First-principles data

compound; symmetry; method; remark; formation energy from the elements [eV per atom]
monoclinic Pt2PdRh3O6; C2/m, monoclinic; DFT (PBEsol); -; -0.58
La6P2Se3S; C2; BEEF-vdW; doubtful: it includes the strain energy of another functional's geometry; -1.95
TaWTi2S8; P3m1; r²SCAN+D3(BJ); -; -1.27
rhombohedral GePbC3; R-3m, rhombohedral; r2SCAN meta-GGA; doubtful: it includes the strain energy of another functional's geometry; 1.18
tetragonal Ag3LiI4; I-42m, tetragonal; DFT-LDA; doubtful: it includes the strain energy of another functional's geometry; -0.65
orthorhombic ordered PdGe0.5Si0.5; Pmc2_1, orthorhombic; MACE-MPA-0 (machine-learned potential); -; -0.49
NbPdSi; P-62m; r2SCAN meta-GGA; -; -0.65
tetragonal ZrNbGe2As2; P4mm, tetragonal; optB88-vdW; -; -0.54
Ti3ZnB4; Pmmm; HSE06 hybrid DFT; doubtful: it includes the strain energy of another functional's geometry; -0.92
rhombohedral Mo6Ta; R-3m, rhombohedral; PET-OMat-S (machine-learned potential); -; -0.07
monoclinic VTa2N3; Cm, monoclinic; HSE06 hybrid DFT; -; -1.27
orthorhombic Al2ZnNiIr2Nb3; Amm2, orthorhombic; DFT (PBEsol); -; -0.52